Calculated properties

r2SCAN+rVV10 predicts that Cr2Te4Zr in P31m has a bulk modulus of 50 GPa.
r2SCAN+rVV10 predicts that BaCu2S4Ti in P2221 has a net moment of 0.00 μB/atom.
r2SCAN+rVV10 gives AgBa4I3 in P2/c a volume of 42.2 Å³/atom.
LDA predicts that Ni2Y in P6/mmm has a bulk modulus of 125 GPa.
r2SCAN+rVV10 predicts that a neutral missing Te atom in As2GaKSr4Te3 in P42/m (tellurium-rich environment) has a defect formation energy of 4.11 eV.
r2SCAN gives C2GeSc6Se3 in C2/m a shear modulus of 70 GPa and a Young's modulus of 171 GPa.
r2SCAN gives Al6Os4SiZn (001) in P21 a surface energy of 2.10 J/m2.
r2SCAN+rVV10 predicts that TiS in P4/nmm has an energy of formation of -1.52 eV/atom. Experiment gives TiS (P63/mmc) a formation enthalpy of -65 kcal/mol, or -1.41 eV/atom (298 K).
r2SCAN gives AgCuNa2Pt2 (10-1) in C2/m (remark: on (10−1), O next to Ag and Na, H to Pt) a barrier to splitting adsorbed H2O in r2SCAN of 0.48 eV, a transition-state energy for splitting H2O in r2SCAN of -0.19 eV and an energy of H2O's fragments side by side in r2SCAN of -0.79 eV.
G0W0 with spin-orbit coupling predicts that Cd7S8Se8Zn in R3 has a theoretical band gap of 1.99 eV.
r2SCAN+rVV10 predicts that Bi2CdO4 in P21/c has a net moment of 0.00 μB/atom.
r2SCAN predicts that PdSn2 (100) in Fm-3m has a surface energy of 0.73 J/m2.
r2SCAN+rVV10 gives N2Sc2Zr (01-15) in R-3m a surface energy of 1.67 J/m2.
r2SCAN predicts that the (1-20) surface of Ta8Mo4AsSe23 in P1 has an adsorption energy of H by r2SCAN of -0.34 eV.
r2SCAN+U+rVV10 gives CuGeO3 in C2/m an energy of formation of -1.43 eV/atom.
r2SCAN+U predicts that GeO32VW7Y7 in P1 has an energy of formation of -2.80 eV/atom.
r2SCAN+rVV10 predicts that O8Sn5 in P21/c has a bulk modulus of 63 GPa.
r2SCAN gives sulvanite Cu3NbS4 (311) in P-43m (remark: may be polar) a surface energy of 0.65 J/m2.
r2SCAN gives HNiPd2Y7 in Cmc21 an energy of formation of -0.47 eV/atom.
r2SCAN+rVV10 predicts that F6N2O7S3 (01-2) in P1 has a surface energy of 0.10 J/m2.
r2SCAN predicts that Au11Cu2K3 (010) in Immm has a surface energy of 0.34 J/m2.
r2SCAN predicts that BaIr3O6 (001) in Cmcm (remark: on (001), next to Ba and O) has a barrier to splitting gaseous H2 in r2SCAN of 0.59 eV, a barrier to splitting adsorbed H2 in r2SCAN of 0.75 eV and a transition-state energy for splitting H2 in r2SCAN of 0.59 eV.
r2SCAN predicts that AuNi12VZn2 in I4/mmm has a bulk modulus of 202 GPa.
r2SCAN gives the (120) surface of In14AlSb3As12 in I-4 a surface energy of 0.55 J/m2.